Computed values

ZrMo2O8 (P-3m1); LDA; theoretical Eg^dir: 3.193 eV
MgGaAlO4 (Imma), Cu substituting for Mg, 1 in 4; PBEsol; lattice parameter along the a axis: 5.778 angstrom; cell parameter along the b axis: 5.866 angstrom; c lattice constant: 8.233 angstrom; avg. dopant–NN distance (4 neighbors): 1.964 angstrom; relative change in volume per atom: -0.177 %
RuCo2 (P-3m1), (0001) surface, 18.3 Å film; LDA (remark: not the ground state); DOS(EF): 1.526 states/eV per atom; spin polarisation of the electronic states near the Fermi level: -20.18 %; largest local magnetic moment (spin contribution): 1.321 μB
NaLi₂Rh₃O₆ (sodium lithium rhodium oxide) (C2/m, no. 12); SevenNet-l3i5 (machine-learned potential); volume: 10.4 Å3/atom